Simulation summary

Within PBEsol+DMFT, a Zn dopant on an Al site in ZrIrNiAl [F-43m] (1 in 8) is found to have a largest lasting moment of a d shell in the paramagnet of 0.128 μB and a largest instantaneous moment of a d shell of 1.018 μB. Within PBEsol+DMFT, the (110) FeCo₄ surface [I4/m] (8.8 Å film) is found to have a largest lasting moment of a d shell in the paramagnet of 1.931 μB and a largest instantaneous moment of a d shell of 2.422 μB.